Simulation summary

Crystal, System, Functional, Remark, Transition level above valence band of 4H-SiC (-1/-2) [eV]
a regular C-C bond with added S near the interface of SiO2 on the polar faces of 4H-SiC (model 4), "1.1 Å into the 4H-SiC from interface 1, the Si face, (0001), of 4H-SiC against SiO2", TASK, one site in one model; one charge is only metastable; the same calculation in HSE06 missed its lab check, 3.10